K2SeBr6 [Fm-3m], +2.25% biaxial strain in the (001) plane | SevenNet-l3i5 (machine-learned potential) | strain energy: 1.220 meV/atom | average in-plane stress (σ_xx + σ_yy)/2 (tensile > 0): 0.238 GPa
CuAu-ordered Ga2AsP [P-4m2], -3% biaxial strain in the (001) plane | GFN1-xTB (tight binding) | strain energy: 13.93 meV/atom | average in-plane stress (σ_xx + σ_yy)/2 (tensile > 0): -3.291 GPa
Cd4SSe2Te [P3m1], +2% biaxial strain in the (0001) plane | Stillinger-Weber (force field) | strain energy: 7.143 meV/atom | average in-plane stress (σ_xx + σ_yy)/2 (tensile > 0): 1.971 GPa
TiWO5 [Pmn21], +1.5% biaxial strain in the (100) plane, other dimensions held | PET-OMat-S (machine-learned potential) | strain energy: 5.972 meV/atom | average in-plane stress (σ_xx + σ_yy)/2 (tensile > 0): 4.386 GPa
W5Mo2 [I4/mmm], +1.2% biaxial strain in the (001) plane | EAM (force field) | strain energy: 7.663 meV/atom | average in-plane stress (σ_xx + σ_yy)/2 (tensile > 0): 6.368 GPa
zirconium(III) nitride (ZrN) [P63/mmc], +3% biaxial strain in the (0001) plane | PET-OMAD-S (machine-learned potential) | strain energy: 32.33 meV/atom | average in-plane stress (σ_xx + σ_yy)/2 (tensile > 0): 14.32 GPa
ReO3-type tungstia, +0.75% biaxial strain in the (001) plane | GGA-PBE | strain energy: 3.014 meV/atom | average in-plane stress (σ_xx + σ_yy)/2 (tensile > 0): 4.652 GPa
ordered Mg0.2Zn0.8S [R3m], -3.6% uniaxial strain along [11-20] | r²SCAN | strain energy: 7.817 meV/atom | uniaxial tensile stress (negative in compression): -3.443 GPa
GaP [R-3m], -0.75% biaxial strain in the (0001) plane | DFT-LDA | strain energy: 1.439 meV/atom | average in-plane stress (σ_xx + σ_yy)/2 (tensile > 0): -1.521 GPa
InGaAl2N4 [I-42m], +6.75% shear strain between [100] and [001] | GGA-PBE | strain energy: 22.95 meV/atom | σ_shear: 8.999 GPa
In2GeSiO7 [Cm], -1.6% biaxial strain in the (100) plane | GGA-PBEsol | strain energy: 3.989 meV/atom | average in-plane stress (σ_xx + σ_yy)/2 (tensile > 0): -3.048 GPa
ordered Zr0.4Ti0.6N [R-3m], +3% biaxial strain in the (0001) plane, other dimensions held | MACE-MPA-0 (machine-learned potential) | strain energy: 31.70 meV/atom | average in-plane stress (σ_xx + σ_yy)/2 (tensile > 0): 15.01 GPa
AgAl [R-3m], -3% uniaxial strain along [1-100], other dimensions held | EAM (force field) | strain energy: 8.995 meV/atom | uniaxial tensile stress (negative in compression): -6.109 GPa
24R-ZnS [R3m], +3% biaxial strain in the (11-20) plane | Stillinger-Weber (force field) | strain energy: 10.53 meV/atom | average in-plane stress (σ_xx + σ_yy)/2 (tensile > 0): 2.883 GPa
Cs6OBr4 [R-3c], -2.25% biaxial strain in the (10-10) plane | SCAN | strain energy: 3.742 meV/atom | average in-plane stress (σ_xx + σ_yy)/2 (tensile > 0): -0.594 GPa
HfZrTi2O8 [Pmm2], +3.6% uniaxial strain along [001] | GGA-PBEsol | strain energy: 6.314 meV/atom | uniaxial tensile stress (negative in compression): 4.441 GPa